GGA-PBEsol predicts that Ge2SiC (P-4m2) (-1% uniaxial strain along [001]) has a compression modulus of 113 GPa.
PET-OMAD-S (machine-learned potential) predicts that half-Heusler PtTiGe (at 3 GPa) has a compression modulus of 172 GPa.
Measurements on BeSe (zincblende, F-43m) find a bulk modulus of 92 GPa. GGA-PBEsol predicts that wurtzite BeSe (P63mc) has a compression modulus of 80 GPa.
GGA-PBEsol predicts that cuprostibite (Cu$_2$Sb) has a compression modulus of 110 GPa.